Simulation summary

Ca2Al7GaO14 [P1] by r2SCAN+D3(BJ)-ATM -> mean electronic dielectric constant ε∞ 2.732, zero-frequency electronic refractive index (directional average) 1.653